{"compound": "Si_Zn point defect close to the interface of amorphous HfO2 on amorphous InGaZn4O7", "system": "in the amorphous InGaZn4O7, 2.3 Å away from interface 1", "method": "TASK", "remark": "one site in one model; shallow levels aren't counted", "thermodynamically stable charge state for all Fermi levels in the gap of amorphous InGaZn4O7 [e]": 2}